Calculated properties

* amorphous form of InGaZnO4, Zn atom (neighbours O at 1.90, 1.91 and 2.12 Å; H at 1.63 Å; nearest metal Ga at 3.00 Å; 1.63 Å from the defect) at an O vacancy holding two H (charge 0; as two H on metals; the missing O was bonded to 2 Ga and 1 Zn; nearest metals Ga at 1.7 Å, Ga at 1.9 Å, Zn at 2.0 Å, Zn at 3.8 Å and In at 3.9 Å): LAK ΔSCF on r2SCAN geometries (remark: not checked against measurements; a learned potential made the glass) Zn 2p core-level shift (CLS) from the mean Zn binding energy in the pristine film 0.41 eV